[HSE06 on r2SCAN geometries] amorphous phase of In-Ga-Zn-O with 4:2:3 cation stoichiometry, Ga atom (bonded to 4 O; 2.84 Å from the defect) at interstitial H (charge -1; as H on metal; nearest metals In at 1.9 Å, In at 1.9 Å, Ga at 2.8 Å, Ga at 2.9 Å and In at 3.2 Å) (remark: such values missed their lab check; a learned potential made the glass; usually not the lowest form at this charge): quadrupole coupling C_Q of ⁷¹Ga = -18.5 MHz
[HSE06 at r2SCAN's lattice] carbon (C) (Fd3̄m, #227), H in an interstitial position (Hᵢ), charge 0, D3d symmetry, local vibrational mode: the only one (remark: rough, as the stretch pulls hard on its neighbours): harmonic wavenumber = 2660 cm-1
[rev-vdW-DF2] clean Mo(110), band of the antisymmetric C-H stretch of CH2 bonded to C and S (mixed with the antisymmetric C-H stretch of CH3 bonded to C; one mode per cell) at the reacting site after the step EtSH → SEt* + H* (EtSH dissociates at a bond to H), in-plane cell area of 1.1 nm² (remark: the product may have lower forms): mean length of the stretching bonds = 1.101 Å
[r2SCAN + T-matrix and Boltzmann transport] baddeleyite-type hafnium oxide, Ta substitutional on Hf (TaHf), +1 charge state, excluding phonon scattering by free carriers, isotropic average (remark: this method missed its lab check on dopants that give free carriers; the defect's scattering is probably a little low; the change in the bonds probably reaches beyond the atoms calculated; the host's anharmonic force constants fit less well than usual): threshold defect concentration (lowering the lattice thermal conductivity at 300 K by 10%) = 6.2e+20 cm⁻³
[DD-PBE0 on HSE06 geometries] β-silicon nitride, Zr substitutional on Si (ZrSi), charge -1, spin 1/2, about Cs symmetry, nucleus: Si with 4 N at 1.72 to 1.76 Å, 3.58 Å from the atom with the most spin, mean of 2 alike: net spin on the atom (in its Voronoi cell) = 0.004 electrons
[scalar-relativistic PBE0] Ge + W system (two neutral atoms in free space), lowest potential curve found, separated-atom asymptote set to zero (remark: not checked against measurements): interaction energy (0.8 Å apart) = 469.4 eV, interaction energy (0.9 Å apart) = 285.4 eV
[HSE06//r2SCAN+rVV10] initially clean amorphous InGaZnO₄ with 0.9 O atoms per nm² each replaced by 2 Br, removal of one surface atom as ZnBr2(g), surface area of 1.16 nm² per cell (remark: not checked against measurements; an upper bound; one patch of a glass that a learned potential made): removal energy (at the easiest site found, with any ligands taken from the surface) = 3.79 eV
[r2SCAN-D4//ωB97X-D3(BJ)] dissociative ionization of gaseous BCl₃(NH₃) into BCl₂(NH₃) + Cl⁺ + 2 e⁻ by electron impact (remark: not checked against measurements): thermochemical threshold energy at 0 K = 17.83 eV